First-principles data

## Zr₅Se₆Te₄ (P3̄m1), -0.5% biaxial strain in the (0001) plane
r2SCAN+rVV10 results
cell parameter a: 3.839 Å
lattice parameter c: 32.32 Å
mass density: 5.798 g/cc
mean nearest-neighbour distance: 2.758 Å
shortest center-to-vertex distance in the Se coordination polyhedron: 2.674 Å
largest Se–ligand distance in the first coordination shell: 2.705 Å

## Rh₃IrAl₄ (P4/mmm), -1% biaxial strain in the (110) plane
r2SCAN results
cell parameter a: 2.976 Å
lattice parameter c: 11.82 Å
mass density: 9.659 g/cc
mean nearest-neighbour distance: 2.553 Å
shortest center-to-vertex distance in the Al coordination polyhedron: 2.549 Å
largest Al–ligand distance in the first coordination shell: 2.599 Å

## Mo₁₀B₄AsP (I422)
r2SCAN results
cell parameter a: 6.013 Å
lattice parameter c: 11.14 Å
mass density: 9.140 g/cc
mean nearest-neighbour distance: 2.281 Å
shortest center-to-vertex distance in the As coordination polyhedron: 2.594 Å
largest As–ligand distance in the first coordination shell: 2.788 Å

## HoSb₂O₄Cl (P4/mmm)
PBEsol results
cell parameter a: 3.752 Å
lattice parameter c: 8.617 Å
mass density: 6.952 g/cc
mean nearest-neighbour distance: 2.312 Å

## La2Ni2Au (Cmmm), -0.8% biaxial strain in the (001) plane
r2SCAN results
cell parameter a: 3.937 Å
b: 13.84 Å
lattice parameter c: 3.899 Å
mass density: 9.258 g/cc
mean nearest-neighbour distance: 2.693 Å
shortest center-to-vertex distance in the Au coordination polyhedron: 2.740 Å

## hexagonal barium titanium selenide
r2SCAN results
cell parameter a: 7.083 Å
lattice parameter c: 6.055 Å
mass density: 5.328 g/cc
mean nearest-neighbour distance: 2.755 Å
experimental value: a = 7.054, c = 6.033 Å (2H-BaNiO3 type)

## Hf2ZrNbS8 (P3m1), at 4 GPa
r2SCAN+D3(BJ) results
cell parameter a: 3.519 Å
lattice parameter c: 22.22 Å
mass density: 5.560 g/cc
mean nearest-neighbour distance: 2.505 Å
shortest center-to-vertex distance in the Zr coordination polyhedron: 2.522 Å
largest Zr–ligand distance in the first coordination shell: 2.523 Å

## Cs₂PbF₂I₄ (I4/mmm)
HSE06 results
cell parameter a: 8.335 Å
lattice parameter c: 11.16 Å
mass density: 4.362 g/cc
mean nearest-neighbour distance: 2.900 Å